Calculated properties

BaLaAgS3 in P21/m by DFT-r2SCAN => calculated E_gap 1.81 eV
CsFeF4 in No. 57, Co atom occupying a Fe lattice site, 25% Co by DFT-r2SCAN (remark: not the ground state) => calculated max. energy gap near E_F 0.787 eV, calculated highest occupied to lowest unoccupied eigenvalue gap 0.747 eV
RhPd2In4 in No. 139, neutral C interstitial, 28-atom cell by DFT-r2SCAN => average DOS within approximately ±0.4 eV of the Fermi level 0.417 states/eV per atom
CuPtSb in No. 64, (001) face, 12.9 Å film by DFT (LDA) => average DOS within approximately ±0.2 eV of the Fermi level 0.503 states/eV per atom
Mg2ZnCd2O5 in Cm by SevenNet-0 (machine-learned potential) => arithmetic mean of the Voigt and Reuss shear moduli 32.54 GPa, E_VRH 88.67 GPa, maximum zone-centre vibrational frequency of the computational cell 532.0 cm-1, mixing enthalpy with respect to Imm2 Mg2Zn3O5 and Imm2 Mg2Cd3O5 2.647 meV per atom, Poisson's ratio (Voigt–Reuss–Hill average) 0.362, speed of sound (longitudinal, polycrystalline) 5.524 km/s
BaGd2O4 in Fd-3m, neutral Ba vacancy, 28-atom cell by DFT-PBEsol => average outward displacement of the defect's nearest neighbors 0.104 angstrom, maximum host-atom displacement 0.107 angstrom
Ti2CF2, neutral vacant Ti site in a sheet, 45-atom cell by r²SCAN+D3(BJ)-ATM (remark: doubtful) => E_vac − E_F 5.23 eV
Ta2Mn in I4/mmm, (001) surface, 19.3 Å film by DFT-HSE06 => average DOS within approximately ±0.2 eV of the Fermi level 0.424 states/eV per atom
ordered Ba0.5Sr0.5Zn in No. 160, neutral vacant Ba site, 28-atom cell, from the pure elements by DFT-r2SCAN => E_form 1.63 eV
MnNiSe3 in No. 148 by DFT-PBEsol (remark: not the ground state) => magnetization M 0.40 Bohr magnetons per atom
Na2Li2PbSb2 in No. 166, (10-11) face, 8.4 Å film by PBEsol+D3(BJ) => VBM depth below vacuum 3.80 eV
TiMo2NbTe4Se4 in No. 6 by optB88-vdW (remark: doubtful: it includes the strain energy of another functional's geometry) => mixing enthalpy with respect to Pmm2 TiMo2NbSe8 and Pmm2 TiMo2NbTe8 2.250 meV per atom
CdAl4AsP3S in No. 6 by MS0 => CBM effective mass 0.35 m0
Pb2SnS3 in Pmmn, (010) surface, 6.2 Å film by DFT (LDA) => electron affinity (EA) 3.82 eV
Ni5As in C2/m, Zn substituting for As, 1 in 6 by r²SCAN+rVV10 (remark: doubtful: it includes the strain energy of another functional's geometry) => energy of substitution 0.04 eV
Cs2TlMnCl6, (110)-oriented slab, about 8 Å thick (on the ordered crystal's own axes), with Br for the outermost Cl by HSEsol => maximum spin magnetic moment on a single atom 4.076 μB
Ba2TeSe in P4/mmm by PET-OMAD-S (machine-learned potential) => average volume per atom 33.5 Å³/atom
CaAu2GeS2Se2 in No. 5 by vdW-DF2 => calculated max. energy gap near E_F 1.098 eV, calculated highest occupied to lowest unoccupied eigenvalue gap 1.098 eV
CsCl-type RhGa, neutral vacant Rh site, 32-atom cell, Rh-rich by PET-MAD-S 1.6 (machine-learned potential) => E_form 1.24 eV
Cs2PdS2 in No. 36, (100) face, 7.4 Å film by DFT-r2SCAN => electron affinity (EA) 1.65 eV
TaWN2 in No. 36, Hf atom occupying a Ta lattice site, 1 in 8 by DFT-HSE06 => average DOS within approximately ±0.4 eV of the Fermi level 0.329 states/eV per atom
MgLa2Cu3Zn4 in No. 115, neutral Cu on the Zn site (site 3 of 3), 30-atom cell by DFT (LDA) (remark: doubtful: the cells may differ in a second way, such as a distortion that only some of them made, so their differences needn't come from the stated change) => average DOS within approximately ±0.4 eV of the Fermi level 0.691 states/eV per atom
hexagonal WC, Cd atom occupying a W lattice site, 1 in 18 by OFR2 => average DOS within approximately ±0.4 eV of the Fermi level 0.224 states/eV per atom
Ba2LiAgHfS5 in P-1 by DFT-r2SCAN => CBM effective mass 0.52 m0